Simulation summary

| Crystal | Case | Theory | Remark | E_B(Cu 2p3/2) (E_F = 0, calibrated to one experimental line) [eV] | Cu 2p3/2 relative binding energy (substrate line set to zero) [eV] |
|---|---|---|---|---|---|
| pristine Cu(100) | surface Cu atom (bonded to H and 8 Cu; level with the adsorbate-free surface's top heavy atom; one of 4 alike) beside reacted trisilylamine (split into H8NSi3 (on Cu) and H (on Cu)), adsorbate coverage of 0.99 per nm² | RPBE ΔSCF on r2SCAN+rVV10 geometries | its lab check passed, but had no case like this; other products may be lower | 932.65 | -0.16 |